DFT results

NH₄AlF₄ [P4₂/mbc] was studied in r2SCAN+rVV10, where its bulk over shear modulus equals 1.64, its longitudinal sound speed equals 6.61 km/s, its transverse sound speed equals 3.83 km/s, its mean sound speed equals 4.26 km/s, its Debye temperature equals 635 K and its minimum lattice thermal conductivity equals 2.0 W/(m K).